Calculated properties

Hf/AlN/GaN heterostructure under −0.6% strain with a six-monolayer barrier and In in monolayer 2 of the channel by LDA (remark: planes in order from the GaN) → sheet concentration Ns 31.3 10¹²/cm², averaged barrier height φ_avg 1.45 eV, buckling of the flattest nitride plane 0.55 Å, 2D electron gas depth 3.39 Å, sub-band splitting 0.931 eV
TiN-gated GaN with a 10-monolayer nitride barrier (layer sequence 8×Al, 2×Ga) and In in channel monolayer 5 at strain ε = +0.5% by PBE (remark: planes in order from the GaN) → sheet concentration Ns 18.5 10¹²/cm², averaged barrier height φ_avg 1.67 eV, buckling of the flattest nitride plane 0.57 Å, 2D electron gas depth 9.89 Å, sub-band splitting 0.860 eV
NbN on nitride planes Al·Al·Al·Al·Al·Al·Al on GaN at +0% strain, In in channel plane 2 by PBE (remark: planes in order from the GaN) → sheet concentration Ns 19.9 10¹²/cm², averaged barrier height φ_avg 1.61 eV, buckling of the flattest nitride plane 0.58 Å, 2D electron gas depth 3.82 Å, sub-band splitting 0.820 eV